DFT results

formula; space group; case; functional; remark; result; observed
monoclinic EuI2; -; -; DFT (r2SCAN); -; largest spin moment on one atom 6.984 μB; -
ZnCaAsH; R-3m; neutral Ca interstitial, calculated in a cell of 56 atoms; RS-DDH; doubtful: the k-mesh, or the interpolation on it, may be too coarse; "net spin moment of the cell 2 μB; largest spin moment on one atom 0.097 μB"; -
CdHg2Se3; Cc; (010) surface, 19.5 Å film; DFT (PBEsol); -; computed smallest direct gap 0.200 eV; -
γ-MnO2; C2/m; (001) surface, 15.0 Å film; DFT (r2SCAN); not the ground state; electron affinity 7.02 eV; MnO2 (β, P42/mnm): electron affinity = 5.29 eV (pyrolytic, high vacuum after heat treatment)